Simulation summary

HgPb3S3Se in R3m by DFT-PBEsol (remark: doubtful: the cell is unstable against strain in DFT) → elastic constant C11 57.64 GPa, elastic constant C12 83.09 GPa, elastic constant C13 50.08 GPa, elastic constant C33 84.45 GPa, elastic constant C44 -18.08 GPa
ordered Cd0.875Hg0.125S in P3m1 by Stillinger-Weber (force field) → elastic constant C44 36.06 GPa, Poisson's ratio (Hill average) 0.239, longitudinal speed of sound in a polycrystal 4.688 km/s, transverse speed of sound in a polycrystal 2.745 km/s, elastic Debye temperature 310.4 K
ordered Sc0.5In0.25Al0.25N in Cmmm by DFT (LDA) → energy of formation -1.7 eV/atom
Ba2ZnAu in P3m1 by MACE-MPA-0 (machine-learned potential) → lowest optical phonon at the zone centre (negative if imaginary) 27.57 cm⁻¹
BaWAs3 in C2/m, under 1.5 GPa by DFT-PBEsol → lowest optical phonon at the zone centre (negative if imaginary) 58.28 cm⁻¹
HfSn3S7Se in P3m1 by r²SCAN+rVV10 → lowest optical phonon at the zone centre (negative if imaginary) 16.99 cm⁻¹
Ga2S2Te in I41md by PET-OMAD-S (machine-learned potential) → volume 25 Å³/atom
WMoIrPt in Pmmm by DFT-HSE06 → computed band gap 0.0 eV